Computed values

Compound; Space group; Case; Functional; Remark; Result
1T-TiTe2; P-3m1; Ga substituting for Ti, 1 in 9; rev-vdW-DF2; -; density of states within about 0.4 eV of the Fermi energy 0.545 states/eV per atom
InB2P2As; P3m1, No. 156; point defect Se_As, site fraction 1/4; PET-OMAD-S (machine-learned potential); -; substitution energy 0.9 eV
CdIrRhAl; F-43m, No. 216; -; TASK; doubtful; density of states within about 0.4 eV of the Fermi energy 0.327 states/eV per atom
HfTiNi2Si2; R3m; (11-20) surface, 7.9 Å film; DFT (LDA); -; E_vac − E_CBM 4.2 eV
antiperovskite Ca3TlN; -; point defect V_N⁰, supercell size: 40 atoms, reference: pure elements; DFT-r2SCAN; doubtful; defect formation energy 1.5 eV
MgGaNO; Pca21; (100) surface, 14.0 Å film; DFT-r2SCAN; -; ionization energy 5.1 eV
Al2V2O7(001) surface; C2/c, No. 15; slab thickness = 14.5 Å; r2SCAN+D3(BJ)-ATM; -; ionization energy 5.0 eV
Ta8Rh(100) surface; I4/mmm, No. 139; slab thickness = 9.7 Å; DFT-r2SCAN; -; density of states within about 0.2 eV of the Fermi energy 0.926 states/eV per atom
Mg3Cd3Se2Te4; P3m1, No. 156; point defect Zn_Mg (site 2 of 3), site fraction 1/9; DFT-HSE06; doubtful: it includes the strain energy of another functional's geometry; substitution energy 0.9 eV
Ti2Ta4Nb(010) surface; P-1, No. 2; slab thickness = 12.2 Å; HSE12s; -; computed band gap 0.0 eV
In2AlP3; Cmc21; (110) surface, 8.0 Å film; DFT-r2SCAN; -; surface energy 0.7 J/m^2
TiRhZn; P-3m1, No. 164; -; DFT-r2SCAN; -; "unit-cell parameter a 4.360 angstrom; cell length c 5.253 angstrom; theoretical density 8.299 g/cc; mean NN distance 2.589 angstrom; shortest interatomic distance 2.570 angstrom"
MgZrAg; -; (110)-oriented slab, thickness: approx. 12 Å, indexing: ordered cell; DFT-r2SCAN; -; density of states within about 0.2 eV of the Fermi energy 0.712 states/eV per atom
CsRbH2; P4/mmm, No. 123; point defect K_Cs, site fraction 1/8; MACE-MPA-0 (machine-learned potential); -; substitution energy 0.1 eV
PrMn2Ge2(100) surface; I4/mmm, No. 139; slab thickness = 3.9 Å; PBEsol+SOC; -; work function 4.0 eV
Hf3TiPd2(110) surface; P4mm, No. 99; slab thickness = 6.8 Å; r2SCAN+SOC; doubtful: it includes the strain energy of another functional's geometry; surface energy 2.0 J/m^2
Ag6InSb; I4/mmm, No. 139; -; DFT-HSE06; -; density of states within about 0.4 eV of the Fermi energy 0.211 states/eV per atom
ZnCu3Sn3SiP8; C2; -; PET-MAD-S 1.6 (machine-learned potential); -; mean atomic volume 21 Å^3/atom
InSnI3(110) surface; C2/m, No. 12; slab thickness = 8.6 Å; DFT-HSE06; -; computed band gap 2.7 eV
EuCrO3; -; (001)-oriented slab, thickness ≈ 8 Å; DFT-HSE06; not the ground state; net magnetic moment μ 1.8 μB/atom
NiTeS2; R-3m, No. 166; -; DFT-HSE06; -; "density of states within about 0.2 eV of the Fermi energy 0.611 states/eV per atom; ⟨v_F⟩ 5.924 10⁵ m/s"
AgTaS3; Cmcm; Mg substituting for Ag, 1 in 6; PET-OMat-S (machine-learned potential); -; substitution energy -1.8 eV
Mg3Pt7(100) surface; C2/m, No. 12; slab thickness = 6.9 Å; TASK; -; work function 3.6 eV
CoNi7; Fm-3m, No. 225; -; DFT-PBEsol; -; E_form 0.0 eV per atom
BaAg2; P6/mmm, No. 191; -; DFT-PBEsol; -; frequency of the lowest Γ-point optical mode (negative values denote imaginary frequencies) 69.00 cm⁻¹
V2TiMoO8(010) surface; Cmm2, No. 35; slab thickness = 9.9 Å; r2SCAN+rVV10; -; work function 5.0 eV
tungsten digermanide (WGe2); I4/mmm, No. 139; point defect Mg_W, site fraction 1/9; DFT-PBEsol; -; density of states within about 0.4 eV of the Fermi energy 0.265 states/eV per atom
Sr2Ir2InSi; P4mm, No. 99; point defect Hf_Sr (9-fold site), site fraction 1/8; DFT-HSE06; -; substitution energy 0.5 eV
Y6Bi2Sb3Te; C2/m, No. 12; point defect Y_i⁰, periodic cell with 36 atoms; DFT-HSE06; -; density of states within about 0.4 eV of the Fermi energy 0.331 states/eV per atom
LuO2; C2/m, No. 12; point defect Ti_Lu, site fraction 1/8; DFT-r2SCAN; -; "unit-cell parameter a 6.666 angstrom; lattice parameter b 3.563 angstrom; cell length c 6.002 angstrom; average nearest-neighbor distance at the 7-coordinate dopant site 2.069 angstrom; per-atom volume change ΔV/V_0 -2.696 %"
Zr4TaN4; I4/m; (001) surface, 4.6 Å film; DFT-HSE06; doubtful: it includes the strain energy of another functional's geometry; surface energy 1.7 J/m^2
Cd6S4TeSe; C2, No. 5; -; PET-OMAD-S+D3(BJ) (machine-learned potential); -; bulk elastic modulus 76 GPa